Crystal & Space group & Case & Theory & Result \\
\hline
Al1 Ru1 & Pm$\bar{3}$m & free-standing 1.83 nm diameter [110] nanowire, 84 atoms/cell, cell formula Al$_{42}$Ru$_{42}$ & r²SCAN & share of the bulk's bonds lost in the ideal cut (bonds of up to 3.1 Å) 15 %; share of undercoordinated atoms in the ideal cut 48 % \\
Hf1 Si2 & Cmcm & free-standing 0.82 nm diameter [001] nanowire, 12 atoms/cell, cell formula Hf$_4$Si$_8$ & r²SCAN & share of the bulk's bonds lost in the ideal cut (bonds of up to 3.23 Å) 31 %; share of undercoordinated atoms in the ideal cut 92 % \\
Al3 Hf1 & I4/mmm & free-standing 1.28 nm diameter [110] nanowire, D0_22, 42-atom repeat unit (Al$_{31}$Hf$_{11}$) & r²SCAN & share of the bulk's bonds lost in the ideal cut (bonds of up to 3.33 Å) 21 %; share of undercoordinated atoms in the ideal cut 62 % \\
Al1 Ni1 & Pm$\bar{3}$m & free-standing 1.94 nm diameter [110] nanowire, 102 atoms/cell, cell formula Al$_{51}$Ni$_{51}$ & r²SCAN & share of the bulk's bonds lost in the ideal cut (bonds of up to 2.97 Å) 13 %; share of undercoordinated atoms in the ideal cut 43 % \\
Si2 V1 & P6$_2$22 & free-standing 0.95 nm diameter [0001] nanowire, 36 atoms/cell, cell formula V$_{12}$Si$_{24}$ & r²SCAN & share of the bulk's bonds lost in the ideal cut (bonds of up to 2.99 Å) 27 %; share of undercoordinated atoms in the ideal cut 75 % \\